Simulation summary

According to DFT (r2SCAN), Hf2 N4 Zr1 (I$\bar{4}$2d, tetragonal) has a formation enthalpy of -1.77 eV per atom.

According to DFT (r2SCAN), a Co1 Si1 Ta1(210) slab (Pnma, orthorhombic) (spin polarisation off) has an E$_{vac}$ − E$_{F}$ of 4.67 eV.

At the DFT (r2SCAN) level, Fe1 Mg1 Pt6 (P4/mmm, tetragonal) shows a formation enthalpy of -0.47 eV per atom.

According to the RPA on a second structure type (on r2SCAN's orbitals), half-Heusler ScNiBi (F-43m) has a ΔE$_{RPA}$ (PbFCl-type phase − this phase) of 158 meV/atom and an absolute value of ΔE$_{RPA}$ relative to the PbFCl structure type of 158 meV/atom.

At the r2SCAN+U level, Mo1 O6 V3 (R3, rhombohedral) shows a bulk modulus B of 216 GPa.

According to PBEsol+DMFT at 600 K with a fixed double counting, L10 CrPt has a relative DMFT spectral weight of the magnetic ions at the poorer gap edge (taken as 0 for no gap or a gap set by a wide band) of 0.00 %.

According to AFQMC on cohesion (with the RPA's size correction), K3 N1 O3 (I4cm, tetragonal) has an AFQMC atomization energy per atom of 3.30 eV per atom and a correlation fraction of the cohesive energy (E$_{coh}$^corr/E$_{coh}$) of 57 %.

According to DFT (r2SCAN), Al7 La2 (P$\bar{3}$m1, trigonal) has a ρ of 4.06 g/cm^3, an E$_{hull}$ (compound itself excluded from the hull) of 33 meV/atom, an E$_{coh}$ of 4.06 eV per atom and a total DOS at the Fermi energy of 0.34 per eV per atom.

According to DFT (r2SCAN), monoclinic ZrO2 (P21/c) has a ρ of 5.78 g/cm^3, an E$_{hull}$ (compound itself excluded from the hull) of -364 meV/atom and an E$_{coh}$ of 7.53 eV per atom. In the lab, it shows a density of 5.7 g/cm³ (monoclinic) and a cohesive energy of 7.63 eV per atom (monoclinic, atomization enthalpy at 298 K, thermochemical cycle).

At the r2SCAN+rVV10 level, Bi1 Mg2 N1 (Imma, orthorhombic) shows a formation enthalpy of -0.49 eV per atom.

At the hybrid DFT (HSE06) level, wolframite-type indium tantalate shows a calculated band-gap energy of 5.32 eV.

According to r2SCAN+rVV10, Br1 Ca1 S2 Sb1 (C2/m, monoclinic) has a shear elastic modulus of 20 GPa and a Young modulus of 49 GPa.

At the r2SCAN+DMFT at 600 K with a fixed double counting level, FeCo6 (C2/m) shows a relative DMFT spectral weight of the magnetic ions at the poorer gap edge (taken as 0 for no gap or a gap set by a wide band) of 0.00 % and a mean long-time local moment on iron in dynamical mean-field theory of 2.24 μ_B.

At the DFT (r2SCAN) level, F3 Tl1 Zn1 (Pm$\bar{3}$m, cubic) shows a bulk modulus B of 87 GPa.

At the DFT (r2SCAN) level, a Ti1 V5(110) slab (C2/m, monoclinic) shows an E$_{vac}$ − E$_{F}$ of 3.97 eV.

At the PBEsol+DMFT at 600 K with a fixed double counting, paramagnetic level, Co1 Sc1 Si1 (Pnma, orthorhombic) shows an E$_{g}$ (DMFT, paramagnetic) of 0.0 eV, a DMFT mass enhancement of 1.19, a Sommerfeld constant per formula unit calculated within DMFT of 4.5 mJ/(mol K²), an instantaneous local moment from dynamical mean-field theory of 1.4 μ_B and a long-time local moment from DMFT of 0.12 μ_B.